Simulation summary

Task: estimate the HSE06 result for wurtz-stannite Li2CdSnS4.
Answer: calculated smallest direct band-gap energy Eg,dir 3.10 eV and calculated band gap with SOC 3.08 eV
Experiment gives it an optical gap of 3.26 eV (diffuse-reflectance spectroscopy) and a band gap of 3.26 eV (orthorhombic).

Task: estimate the HSE06 with spin-orbit coupling result for Bi3SeS3 (P21/m).
Answer: Eg(HSE06) − Eg(HSE06+SOC) 0.00 eV

Q: What does r2SCAN+rVV10 give for Hf2SnSb3 (Pmn21)?
A: The volume is 23 Å^3/atom.

Q: What does r2SCAN give for MnPt4Zn3 (P4/mmm)?
A: The volume is 14 Å^3/atom.

Task: estimate the RPBE result for the (0001) surface of Ca2IrSi (R3m) (remark: on (0001), nearest to Ca).
Answer: DFT-RPBE H2O dissociation barrier relative to the adsorbed molecule 0.24 eV and ETS for H2O dissociation in RPBE -0.28 eV

Q: What does r2SCAN+rVV10 give for La6Sn3O2 (I4/mmm)?
A: The elongation of the equilibrium crystal shape is 1, the equilibrium morphology flatness is 1.326, the largest {hkl} Wulff area fraction is 33 %, the average surface energy of the equilibrium crystal shape is 0.88 J/m², the formation energy of a 5-nanometer particle is -1.518 eV per atom and the Wulff crystal sphericity is 0.92.

Task: estimate the r2SCAN+rVV10 result for the ThTaGe2(101) surface (Pnma).
Answer: surface energy γ 1.5 J/m²

Task: estimate the r2SCAN result for Cu3Au-type ScIr3.
Answer: shear modulus 121 GPa and Young's modulus (Y) 316 GPa